Simulation summary

[a mean-field microkinetic model on r2SCAN+rVV10//rev-vdW-DF2 (worse than guessing on published processes)] thermal ALD of Mo on Mo(110) from MoCp(CO)2(NO), then H2O, doses: 10 Pa for 2 s then 100 Pa for 10 s, with 5 s purges (remark: this model missed its lab check; the model has no sink for the precursor's carbon, so any that stays limits growth; saturation is unsure, as dense layers rebuild the surface; no growth of Mo, with solid MoO2 favoured; that may be false, as this functional puts deposition too far uphill): net Mo gain per ALD cycle at a substrate temperature of 200 °C = 0.00 atoms/nm²
[a mean-field microkinetic model on optB88-vdW//rev-vdW-DF2 (worse than guessing on published processes)] thermal ALD MoSi2 film deposited on a tetragonal, Si-terminated MoSi2(112) substrate by pulsing Mo((CH3)3CN)2(N(CH3)2)2 before SiH3Cl in each cycle, doses: 10 Pa for 2 s then 100 Pa for 10 s, with 5 s purges (remark: this model missed its lab check; growth from the precursor alone may be false; the model has no sink for the precursor's carbon, so any that stays limits growth; saturation is unsure, as dense layers rebuild the surface; no growth of MoSi2, with solid Si3N4 favoured; that may be false, as this functional puts deposition too far uphill): net Mo gain per ALD cycle at a substrate temperature of 200 °C = 0.015 atoms/nm², net Si gain per ALD cycle at a substrate temperature of 200 °C = 0.030 atoms/nm²